{"compound": "MoCl4 + H2O2 → Mo(OOH)Cl3 + HCl TS (protolysis, gas phase)", "system": "triplet path", "method": "ωB97X-D3(BJ)", "Mo-Cl distance (breaking bond) [Å]": 2.56, "Mo-Cl Mayer bond order (breaking bond)": 0.57, "H-O distance (breaking bond) [Å]": 1.30, "H-O Mayer bond order (breaking bond)": 0.35, "Mo-O distance (forming bond) [Å]": 2.06, "Mo-O Mayer bond order (forming bond)": 0.85}